## AgHgS [#12]
GGA-PBEsol results
remark: doubtful: it relaxed to a cell whose proportions differ from the given one's by over 8%
shear modulus (Hill average): 6.27 GPa
Young's modulus (Hill average): 17.60 GPa
Poisson's ratio (Hill average): 0.403
longitudinal speed of sound in a polycrystal: 2.158 km/s
transverse speed of sound in a polycrystal: 0.872 km/s
elastic Debye temperature: 103.6 K

## Ca6Sn2O [#225]
SevenNet-l3i5+D3(BJ) (machine-learned potential) results
shear modulus (Hill average): 26.29 GPa
Young's modulus (Hill average): 65.35 GPa
elastic constant C11: 69.15 GPa
elastic constant C12: 28.89 GPa
elastic constant C44: 31.44 GPa
Poisson's ratio (Hill average): 0.243